Simulation summary

rhombohedral cadmium manganese selenide (Cd3MnSe4) (R3m)
functional: r2SCAN meta-GGA
remark: not the ground state
net spin moment: 0.62 Bohr magnetons per atom